Simulation summary

- a-Zr18.6Ta10.7Hf2.2O68.5: r²SCAN+rVV10 (remark: a learned potential made the glass) mass per unit volume 6.636 g/cm^3, Young's modulus of elasticity 122 GPa, avg. CN of cations 6.29, average nearest-neighbor bond length 2.082 Å, formation energy per atom -3.42 eV per atom
- a-Ti10.9Nb10.2Al9.9Ta2O67.1: r²SCAN with HSE06's shift (remark: a learned potential made the glass) calculated Tauc gap energy ET 4.14 eV, RI at 633 nm 2.142
- amorphous Zn64Sn31Ga5 oxide: r²SCAN+rVV10 (remark: a learned potential made the glass) mass per unit volume 6.112 g/cm^3, Young's modulus of elasticity 113 GPa, avg. CN of cations 4.83, average nearest-neighbor bond length 2.017 Å, formation energy per atom -1.67 eV per atom
- a-Hf20.7Si8.3Zr4.3O66.7: r²SCAN (remark: a learned potential made the glass) static relative permittivity 13.3